Simulation summary

Q: What does r²SCAN+rVV10 give for SnInPt3 in R-3m, rhombohedral (partner: GaN(10-10))?
A: The interfacial adhesion work with GaN(10−10) computed using r2SCAN+rVV10 is 1.45 J m-2.

Q: What does r²SCAN+rVV10 give for Hf3N2 in R-3c, rhombohedral (partner: GaN(10-10), face: (0 1 2))?
A: The interfacial adhesion work with GaN(10−10) computed using r2SCAN+rVV10 is 3.37 J m-2, the adhesion-to-cohesion ratio for contact with GaN(10−10) at the r²SCAN-rVV10 level is 0.69 and the r2SCAN+rVV10 interface energy with GaN(10−10) is 1.16 J m-2.

Task: estimate the r²SCAN+rVV10 result for eta-Ti3N2 in R-3m (partner: GaN(10-10), face: (0 0 1)).
Answer: interfacial adhesion work with GaN(10−10) computed using r2SCAN+rVV10 3.85 J m-2

Q: What does r²SCAN+rVV10 give for Tc2LuSiC in Cmcm, orthorhombic (partner: GaN(10-10))?
A: The interfacial adhesion work with GaN(10−10) computed using r2SCAN+rVV10 is 2.48 J m-2 and the adhesion-to-cohesion ratio for contact with GaN(10−10) at the r²SCAN-rVV10 level is 0.51.